crystal; case; theory; remark; reaction energy without zero-point or thermal corrections [eV]; ΔG_rxn (200 °C, each gas at 1 bar) [eV]; ΔG_rxn (300 °C, each gas at 1 bar) [eV]; ΔG_rxn (400 °C, each gas at 1 bar) [eV]
the reaction Ni(tmeda)Cl2(g) + H2O(g) → Ni(s) + tmeda(g) + 1/2 O2(g) + 2 HCl(g); tmeda: tetramethylethylenediamine; rev-vdW-DF2; this method missed its lab check, putting depositions too far uphill; 3.07; 1.64; 1.41; 1.17
the reaction 1/2 [ScCl3]2(g) + 5/2 SiH2Cl2(g) → ScSi(s) + 3/2 SiHCl3(g) + 7/2 HCl(g); -; optB88-vdW//rev-vdW-DF2; this method missed its lab check, putting depositions too far uphill; 4.10; 3.03; 2.83; 2.62
reaction MoH2Cp2(g) + 2 SiH4(g) → MoSi2(s) + 10/3 CH3CCH(g) + 10/3 H2(g); -; r2SCAN+rVV10//rev-vdW-DF2; this method missed its lab check, putting depositions too far uphill; 2.68; -0.12; -0.69; -1.27
reaction Ti(C6H6)2(g) + 6 Al(CH3)2Cl(g) + 9/2 H2(g) → Al3Ti(s) + 3 Al(CH3)Cl2(g) + 2 C6H6(g) + 9 CH4(g); -; r2SCAN+rVV10//rev-vdW-DF2; this method missed its lab check, putting depositions too far uphill; -7.53; -7.25; -7.34; -7.41
net reaction WF₆(gas) + 6 SiH(CH₃)₃(gas) → W(solid) + 6 SiF(CH₃)₃(gas) + 3 H₂(gas); -; RPBE//rev-vdW-DF2; this method missed its lab check, putting depositions too far uphill; -4.98; -6.17; -6.39; -6.63
reaction Pt(CH3)3Cp(g) + 8 HCOOH(g) → Pt(s) + 16 CO(g) + 15 H2(g); -; rev-vdW-DF2; this method missed its lab check, putting depositions too far uphill; 18.94; 1.08; -1.87; -4.84
reaction CoCp(CO)2(g) + 4 O3(g) → Co(s) + 7 CO2(g) + 5/2 H2(g); -; rev-vdW-DF2; this method missed its lab check, putting depositions too far uphill; -30.22; -32.98; -33.51; -34.04
conversion of one Mo(CO)₆(g) with 3 H₂O(g) to Mo(s), releasing 3 CO₂(g), 3 CO(g) and 3 H₂(g); -; rev-vdW-DF2; this method missed its lab check, putting depositions too far uphill; 2.77; -0.75; -1.35; -1.94
reaction TiI₄(gas) + 6 SiH₄(gas) ⟶ TiSi₂(solid) + 4 SiH₃I(gas) + 6 H₂(gas); -; rev-vdW-DF2; this method missed its lab check, putting depositions too far uphill; -0.21; -1.94; -2.26; -2.60
the reaction Ni(iPr-amd)2(g) + AlH(CH3)2(g) → NiAl(s) + HiPr-amd(g) + CH3CHCH2(g) + CH3CCH(g) + CH3CN(g) + HCN(g) + 5/2 H2(g) + CH4(g); HiPr-amd: N,N'-diisopropylacetamidine, iPr-amd: N,N'-diisopropylacetamidinate; RPBE//rev-vdW-DF2; this method missed its lab check, putting depositions too far uphill; 1.32; -3.97; -4.91; -5.86
the reaction Ru(dmpd)2(g) + 7/6 O2(g) → Ru(s) + 11/6 Hdmpd(g) + 7/6 CO2(g); Hdmpd: 2,4-dimethyl-1,3-pentadiene, dmpd: 2,4-dimethylpentadienyl; RPBE//rev-vdW-DF2; this method missed its lab check, putting depositions too far uphill; -6.10; -7.07; -7.28; -7.48
the reaction 18/5 CuAl(s) + Al(C2H5)3(g) → 2/5 Cu9Al4(s) + 3/4 Al4C3(s) + 15/4 CH4(g); -; r2SCAN+rVV10//rev-vdW-DF2; this method missed its lab check, putting depositions too far uphill; -2.96; -4.48; -4.74; -5.01